The (001) surface of Ru2Si [C2/m] (10.8 Å film) was studied in DFT (PBEsol), where its density of states within about 0.2 eV of the Fermi energy equals 0.738 states/eV per atom. Within GAM, the (001) surface of LaZn2In [Pmma] (15.3 Å film) is found to have a density of states within about 0.2 eV of the Fermi energy of 0.556 states/eV per atom. The (100) face of Zr₂WGe₂ [P4/mbm] (slab thickness = 10.2 Å) was studied in WC, where its density of states within about 0.2 eV of the Fermi energy equals 0.772 states/eV per atom. The (110) face of Pt₃Au [P4/mmm] (slab thickness = 5.9 Å) was studied in DFT (r2SCAN), where its density of states within about 0.2 eV of the Fermi energy equals 1.321 states/eV per atom.